With DFT-PBEsol, we obtain for MgTaNi2 (P4/mmm) (on the lattice of MgTaRh2) a theoretical band gap of 0.00 eV.

Calculations on Ba2Fe2Rh2BiAs3 (C2) with hybrid DFT (HSE06) yield a theoretical band gap of 0.00 eV.

Calculations on tetragonal Hf3Si2 (P4/mbm) with DFT-PBEsol yield a theoretical band gap of 0.00 eV.

Calculations on rhombohedral ZnSiO3 (R3c) with GW (G0W0@r²SCAN) yield a theoretical band gap of 6.40 eV.

Calculations on Li3O (P-31m) with HSEsol yield a theoretical band gap of 0.00 eV.

Calculations on Ag2CoSnS4 (I-42m) (-1.6% biaxial strain in the (100) plane) with HISS yield a theoretical band gap of 2.20 eV.

Calculations on trigonal IrLiTe2 (P-3m1) with WC+SOC yield a theoretical band gap of 0.00 eV.

With DFT (LDA), we obtain for Cs4NaLi3Se4 (I-42m) a theoretical band gap of 2.51 eV.

Calculations on Ti4SeS (P-6m2) with HSE03 yield a theoretical band gap of 0.00 eV.

Calculations on trigonal Zn3PbS3Te (P3m1) with r²SCAN0 yield a theoretical band gap of 1.64 eV.

With HSE06+D3(BJ), we obtain for monoclinic Te4AsP3Se2 (Cm) a theoretical band gap of 0.66 eV.

With DFT (LDA), we obtain for rhombohedral ZrGe5N8 (R-3m) a theoretical band gap of 0.97 eV.